TiCu2Al (P4mm), neutral Ti vacancy (site 3 of 3), 48-atom cell, from the pure elements / vdW-DF2 (remark: doubtful: it includes the strain energy of another functional's geometry) / energy of formation 1.66 eV
IrCu7 (P4/mmm), neutral V_{Cu} defect (site 2 of 4), in the copper-rich limit, using a cell of 32 atoms / r2SCAN / energy of formation 1.20 eV
Mn12Ge5 (R32), neutral V_{Ge} defect (11-fold site), in the manganese-rich limit, using a cell of 34 atoms / r2SCAN+rVV10 (remark: doubtful: it includes the strain energy of another functional's geometry) / energy of formation 1.10 eV
Mo2ZnO4 (P-1), neutral V_{Zn} defect, 42-atom supercell, referenced to the pure elements / PET-OMAD-S (machine-learned potential) / energy of formation 0.13 eV